Calculated properties

When Ba₂Zn₃Bi₄ (space group Cmce, No. 64) is calculated with r2SCAN+rVV10, the electrons per atom (filled shells, Bi 6p) is 4.3 and the band centre from the Fermi level (filled shells, Bi 6p) is -2.14 eV. When Ba₃In₈Al₃ (space group C2/m, No. 12) is calculated with r2SCAN, the electrons per atom (filled shells, Al 3p) is 2.2 and the band centre from the Fermi level (filled shells, Al 3p) is -2.70 eV. We ran r2SCAN on ZrMn₄Ge₆ (space group Fmm2, No. 42) and found that its electrons per atom (filled shells, Zr 4d) is 2.9, its band centre from the Fermi level (filled shells, Zr 4d) is -2.39 eV, its electrons per atom (filled shells, Mn 3d) is 6.0, its band centre from the Fermi level (filled shells, Mn 3d) is -2.28 eV, its electrons per atom (filled shells, Ge 4s) is 1.5 and its band centre from the Fermi level (filled shells, Ge 4s) is -8.87 eV. We ran r2SCAN+rVV10 on CsTlSiTe₃ (space group C2/m, No. 12) and found that its electrons per atom (filled shells, Cs 5p) is 6.0, its band centre from the valence band top (filled shells, Cs 5p) is -8.17 eV, its electrons per atom (filled shells, Tl 6s) is 1.9, its band centre from the valence band top (filled shells, Tl 6s) is -4.38 eV, its electrons per atom (filled shells, Tl 6p) is 1.1 and its electrons per atom (filled shells, Si 3p) is 2.5. When CaLaSn₂ (space group Amm2, No. 38) is calculated with r2SCAN, the electrons per atom (filled shells, Sn 5p) is 3.1 and the band centre from the Fermi level (filled shells, Sn 5p) is -2.20 eV. We ran r2SCAN+rVV10 on Y3SbSe (space group Pnma) and found that its electrons per atom (filled shells, Y 4d) is 2.2, its band centre from the Fermi level (filled shells, Y 4d) is -2.21 eV, its electrons per atom (filled shells, Sb 5s) is 1.5, its band centre from the Fermi level (filled shells, Sb 5s) is -9.81 eV, its electrons per atom (filled shells, Sb 5p) is 3.8 and its band centre from the Fermi level (filled shells, Sb 5p) is -3.06 eV. When LaCoP (space group P6₃/mmc, No. 194) is calculated with r2SCAN, the electrons per atom (filled shells, La 5d) is 2.2, the electrons per atom (filled shells, La 4f) is 0.2, the band centre from the Fermi level (filled shells, La 4f) is -1.80 eV, the electrons per atom (filled shells, Co 3d) is 7.9, the band centre from the Fermi level (filled shells, Co 3d) is -1.70 eV and the electrons per atom (filled shells, P 3p) is 3.8. When Pt₃ZnAl₂ (space group P4/mmm, No. 123) is calculated with r2SCAN, the electrons per atom (filled shells, Pt 5d) is 9.1, the band centre from the Fermi level (filled shells, Pt 5d) is -4.44 eV, the electrons per atom (filled shells, Zn 3d) is 10, the band centre from the Fermi level (filled shells, Zn 3d) is -7.87 eV, the electrons per atom (filled shells, Al 3p) is 2.3 and the band centre from the Fermi level (filled shells, Al 3p) is -5.45 eV.